Calculated properties

Within r²SCAN, an Al atom occupying a Ta lattice site (AlTa) in Ta4N3 (space group I4/mmm) (an ordered alloy, the lowest of the inequivalent sites) is found to have a Bader charge on Al of 2.28 e, an Al magnetic moment of 0.0 μB, a relaxation volume of -3.2 Å3 and a shortest aluminum-nitrogen distance of 2.04 Å.
Within RPBE//rev-vdW-DF2, the reaction Ru(cymene)(chd)* → Ru(cyclo[C(C(CH3)2)CHCHC(CH3)CHCH])(chd)* + H* on Ru(0001) precovered with 5.0 H per nm² (1.59 nm² cell, chd: 1,3-cyclohexadiene, cymene: p-cymene) (remark: the search may have missed a lower arrangement of the layer) is found to have a transition-state energy relative to that on the clean surface, both referenced to the gas phase of 0.19 eV.